DFT results

We ran r2SCAN meta-GGA on LiAgPdH2 (Cmcm, orthorhombic) (remark: doubtful) and found that its mean distance from Li to its nearest neighbour is 2.096 Å.